Simulation summary

AgLaS3Sr (Pnma, no. 62) / r2SCAN+rVV10 / distance to the next valence band 0.00 eV
BH4Na (Pnma, no. 62) / r²SCAN / distance to the next valence band 0.00 eV
C32H28Ag2F2N2O4 (P-1, no. 2) / r2SCAN+rVV10 / distance to the next valence band 0.30 eV
NbP4Rb5Sr (Cc, no. 9) / r2SCAN+rVV10 / distance to the next valence band 0.05 eV
As4Be5K2 (Cmcm, no. 63) / r²SCAN / distance to the next valence band 0.00 eV
Ga2Se4Sr (I422, no. 97) / r2SCAN+rVV10 / distance to the next valence band 0.01 eV
CuF8KPb2 (P-1, no. 2) / r²SCAN / distance to the next valence band 0.14 eV
AlSiTc (P4/nmm, no. 129) / r²SCAN / distance to the next valence band 0.07 eV